DFT results

## In4SiO8 (space group C2/m, No. 12)
HSE06 results
bulk modulus B0: 99 GPa

## cubic cadmium(II) selenide (space group F-43m, No. 216), biaxial ε∥ = +1%, (110) plane
HSE06 results
calculated bandgap energy: 1.4 eV
measured: unstrained CdSe (zincblende, F-43m): band gap 1.7 eV (300 K)

## SrCaPt2Ga (space group Imm2, No. 44), biaxial ε∥ = -1.5%, (010) plane
LDA results
electronic DOS in a window of about ±0.2 eV centered on the Fermi energy: 0.395 states/eV per atom

## SnBiTe3 (space group R-3, No. 148)
HSE06+D3(BJ) results
calculated smallest direct gap: 0.458 eV
harmonic average of the effective mass of holes over crystal directions: 0.189 m_0
GH: 18.48 GPa
aggregate Young's modulus Y (VRH): 46.44 GPa
second-order elastic constant C11: 66.77 GPa
second-order elastic constant C12: 18.27 GPa

## WMoPt4 (space group P4/mmm)
r2SCAN results
lattice parameter a: 2.759 Å
unit cell dimension c: 12.03 Å
ρ: 19.22 g cm⁻³
mean NN distance: 2.736 Å
minimum first-shell distance around W: 2.736 Å
distance from W to its farthest first-shell neighbor: 2.759 Å

## Li2TlPO4 (space group I-42m, No. 121), [100] axis strained uniaxially by -1%
PET-MAD-S 1.6 (machine-learned potential) results
wavenumber of the lowest-lying optical phonon at the Brillouin zone centre (negative if imaginary): 42.79 cm-1

## Cu2ZnSiS2Te2 (space group C2, No. 5), biaxial ε∥ = +0.75%, (001) plane
HSE06 results
remark: without LO-TO splitting
highest Γ-point phonon frequency: 475 cm-1

## antiferroelectric potassium cyanide, [001], [100] shear strain component = +6.75%
r2SCAN results
energy relative to the unstrained structure: 1.564 meV per atom
shear stress σs: 0.377 GPa

## LaNi2Si (space group Pmmn)
HSE12 results
wavenumber of the lowest-lying optical phonon at the Brillouin zone centre (negative if imaginary): 67.27 cm-1

## YRh3B2 (space group P6/mmm, No. 191)
PET-MAD-S 1.6 (machine-learned potential) results
wavenumber of the lowest-lying optical phonon at the Brillouin zone centre (negative if imaginary): 86.60 cm-1

## MoSn2 (space group I4/mcm)
PET-OMat-S (machine-learned potential) results
mean atomic volume: 21 A^3/atom

## TaNb2C3 (space group P-6m2, No. 187)
PBEsol results
bulk modulus B0: 295 GPa

## W2V2Si3Ge (space group Pm, No. 6), at the lattice parameters of W2Ti2Si3Ge
HSE06 results
calculated bandgap energy: 0.0 eV

## Sn4As7N (space group R3)
vdW-DF2 results
mean atomic volume: 28 A^3/atom

## In2AlGaS4 (space group C2, No. 5)
PBEsol results
remark: without LO-TO splitting
highest Γ-point phonon frequency: 455 cm-1

## CsKRb2Li4Te4 (space group I4mm, No. 107), biaxial ε∥ = +1.5%, (001) plane
PBEsol results
remark: without LO-TO splitting
highest Γ-point phonon frequency: 313 cm-1

## CdTl4Sb4Se (space group R3m, No. 160)
HSE12+SOC results
remark: doubtful: the k-points may have missed a band edge, or a crossing of bands
calculated bandgap energy: 0.3 eV

## PbGe5 (space group Cm, No. 8)
PBEsol results
electronic DOS in a window of about ±0.4 eV centered on the Fermi energy: 0.142 states/eV per atom
ω_max(Γ) of the simulation cell: 261.8 cm-1

## CsRb3Pb4I12 (space group Pm, No. 6)
r2SCAN results
GH: 6.18 GPa
aggregate Young's modulus Y (VRH): 16.05 GPa
ω_max(Γ) of the simulation cell: 117.9 cm-1
excess enthalpy over a mechanical mixture of Pnma CsPbI3 and Pnma RbPbI3: -0.137 meV per atom
Poisson's ratio (Hill): 0.297
isotropic aggregate VP: 2.057 km/s

## FeCu4S4 (space group I-42m), +1% uniaxial strain along [001]
HSE06 results
magnetic moment: 0.4 μB/atom

## NaAlSe2O8 (space group C2/m, No. 12)
r²SCAN+D3(BJ) results
calculated smallest direct gap: 4.277 eV

## CsBrI2 (space group R-3m)
evGW0@r²SCAN results
calculated smallest direct gap: 4.035 eV

## RbAuI2 (space group P63/mmc)
r2SCAN results
mean atomic volume: 61 A^3/atom

## rhombohedral elemental bismuth, [1-100] axis strained by +3%, remaining dimensions unchanged
HSE06 results
calculated bandgap energy: 0.0 eV
measured: unstrained Bi (R-3m): smallest direct gap 0.01 eV (0 K, L-point gap of a semimetal, indirect band overlap)